Calculated properties

crystal, space group, theory, remark, ΔH_mix relative to Cs2BaCd2S4 (C2/m) and Cs2BaHg2S4 (C2/m) [meV/atom]
Cs2BaCdHgS4, "Cm, No. 8", SCAN0, doubtful: it includes the strain energy of another functional's geometry, -1.265